{"compound": "HfCd6O8", "space_group": "Fm-3m", "method": "DSH+SOC", "computed E_g^dir [eV]": 2.292}